According to HSE06, the (11-20) surface plane of TlAsTe2 (No. 160) (4.2 Å thick film) has a surface formation energy of 0.08 J m⁻².

At the vdW-DF3-opt2 level, Cu3Au2Sn (No. 5) shows an electronic density of states near the Fermi level (within about 0.4 eV) of 0.278 states/eV per atom.